Simulation summary

With DFT-r2SCAN, we obtain for NbCu4 (space group I4/m) a D_calc of 8.986 g cm⁻³, a mean nearest-neighbour (NN) spacing of 2.473 Å, an a of 5.681 Å, a c-axis length of 3.974 Å and a mean distance between the copper site and the 12 closest atoms of 2.631 Å.

Calculations on Zr3NbTi4Ge4 (space group Amm2) with DFT-r2SCAN yield a D_calc of 6.665 g cm⁻³, a mean nearest-neighbour (NN) spacing of 2.709 Å, an a of 5.335 Å, a lattice parameter b of 5.336 Å, a c-axis length of 14.85 Å and an avg. distance from Nb to its 5 NNs of 2.768 Å.

With DFT-r2SCAN, we obtain for ScZr2Al (space group P4/mmm) a D_calc of 4.889 g cm⁻³, a mean nearest-neighbour (NN) spacing of 3.013 Å, an a of 3.112 Å, a c-axis length of 8.923 Å and a mean distance between the scandium site and the 12 closest atoms of 3.234 Å.

With DFT-r2SCAN, we obtain for Co3NiCu2In2 (space group Fmmm) a D_calc of 9.136 g cm⁻³, a mean nearest-neighbour (NN) spacing of 2.638 Å, an a of 7.220 Å, a lattice parameter b of 7.695 Å, a c-axis length of 7.750 Å and an avg. distance from Ni to its 12 NNs of 2.672 Å.